First-principles data

At the SevenNet-0 (machine-learned potential) level, zinc-blende cadmium sulfide (space group #216) (sheared by +1.5% between the [001] and [110] axes) shows an energy relative to the unstrained structure of 0.330 meV/atom and a stress in shear of 0.278 GPa. At the DFT-PBEsol level, ZrCd3 (space group I4/mmm) (on the lattice of ZrAl3) shows a computed bandgap of 0.00 eV.